Computed values

[MS1] rock-salt ZrN (Fm-3m), Sb substituting for Zr, 1 in 16 (remark: doubtful: it includes the strain energy of another functional's geometry): ΔE_sub = 6.8 eV